Calculated properties

[DFT-r2SCAN] tetragonal RhRuCaC2(100) surface (I-4m2, no. 119), slab thickness = 11.1 Å: DOS within ~0.2 eV of E_F = 0.307 states/eV per atom
[r²SCAN+D3(BJ)] pseudobrookite TiSc2O5(001) surface, slab thickness = 5.0 Å: VBM depth below vacuum = 5.15 eV